Compound; Space group; System; Theory; Result
Ga3BN2As2; Cm; neutral gallium vacancy defect (site 3 of 3), 32-atom cell; r2SCAN meta-GGA; maximum atomic displacement in the host lattice 0.473 angstrom
Ga3AlN2P2; Amm2; gallium-site germanium (site 1 of 2), 1 in 18; r2SCAN meta-GGA; substitution energy E_sub 1.2 eV
Ga2Al3N5 (0 0 1) surface; I4/mmm; 10.3 Å film; r2SCAN meta-GGA; electron affinity (EA) 2.0 eV
RbNaO (1 0 0) surface; P4/nmm; 8.1 Å film; SCAN; computed minimum vertical band gap 1.015 eV
AgHg2GaSe4; I-42m; mercury-site bismuth, 1 in 8; r2SCAN meta-GGA; "cell length a 6.138 angstrom; unit-cell edge length c 11.86 angstrom; average distance from the dopant site to its 4 nearest neighbors 2.843 angstrom; relative change in volume per atom 2.595 %"
MoSi2-type Cr2Al; -; aluminum-site hafnium, 1 in 9; DFT (PBEsol); density of states N(E) averaged over approximately EF ± 0.4 eV 0.783 states/eV per atom
Y3Sb2Se; P-3m1; selenium-site iodine, 1 in 4; HSE06 hybrid DFT; substitution energy E_sub 2.4 eV
La3Pt3P2; Cmcm; (110) surface, 7.8 Å film; r2SCAN meta-GGA; surface energy 1.3 J m-2